Calculated properties

Compound; Symmetry; Method; Result
rhombohedral Pt5Zn3; R-3m, no. 166; PET-MAD-S 1.6 (machine-learned potential); lowest q = 0 optical phonon frequency ν_opt (minus sign if imaginary) 26.02 1/cm
monoclinic Ba2RuCdO6; C2/m, no. 12; PBEsol+SOC; "density of states N(E) averaged over approximately EF ± 0.4 eV 0.407 states/eV per atom; max. atomic spin moment ms 1.219 μ_B; highest atom-resolved orbital moment mL in absolute value 0.080 μ_B"
CsZnSbCl6; P312; GGA-PBEsol; "average electronic part of the relative permittivity 3.205; static refractive index n(0) averaged over directions 1.790; Δn (ne − no) -0.210"
trigonal InSb2; P-3m1, no. 164; PBEsol+D3; "density of states N(E) averaged over approximately EF ± 0.2 eV 0.534 states/eV per atom; Fermi velocity averaged over the Fermi surface 10.14 10⁵ m/s"